Computed values

Calculations on a Zr2NbPd(110) slab in P4/mmm, tetragonal (4.7 Å film) with DFT-r2SCAN yield a WF of 3.77 eV.
With DFT-PBEsol, we obtain for the (110) surface of MgFeIr2 in Fm-3m (8.5 Å film) a WF of 4.61 eV.
With rev-vdW-DF2, we obtain for an ultrathin sheet of HfSnS2Te2 in P2/m, monoclinic (1 layer) a D(E) averaged from about 0.2 eV below to about 0.2 eV above EF of 0.151 states/eV per atom.
Calculations on a Mg3S2Se(100) slab in Immm, orthorhombic (3.7 Å film) with r²SCAN+SOC yield an electron affinity (EA) of 3.08 eV.